Calculated properties

crystal  system  theory  remark  TS energy on the inhibited surface relative to that on the uninhibited surface, each at its best site [eV]
amorphous Al2O3 film surface with an areal OH density of 7.2/nm²  reaction O-H* + MoF6 → O-MoF5* + HF at a full inhibitor layer of butylphosphonic acid (bound by BuPO3H2 + OH* → PC4H10O3* + H2O; 5.4 per nm²), lateral cell area: 1.11 nm²  optB88-vdW//r2SCAN+rVV10  not checked against measurements; from a constrained structure, not a true saddle; one patch of a glass that a learned potential made; the reference layer relaxed to a lower form; the slab has a lower form  5.43
a-MoO3 surface (4.1 OH nm⁻²) representing the native oxide of molybdenum  reaction Ru(tmm)(CO)3 → Ru(tmm)(CO)2* + CO (Ru(tmm)(CO)3 = tricarbonyl(trimethylenemethane)ruthenium) at a full inhibitor layer of 3-hexyne (bound by hexyne + H* → C6H11*; 2.7 per nm²), less one molecule per cell,, lateral cell area: 1.46 nm²  HSE06-D3(BJ)//r2SCAN+rVV10  not checked against measurements; an unconfirmed saddle; one patch of a glass that a learned potential made  0.21
bare Cu(111)  reaction Ru(tmm)(CO)3 → Ru(tmm)(CO)2* + CO* (Ru(tmm)(CO)3 = tricarbonyl(trimethylenemethane)ruthenium) at a full inhibitor layer of iodoethane (bound by EtI → C2H5* + I*; 2.7 per nm²), less one molecule per cell,, 1.48 nm² cell  rev-vdW-DF2//r2SCAN+rVV10  not checked against measurements; the inhibitors move aside, over an unknown barrier  -0.02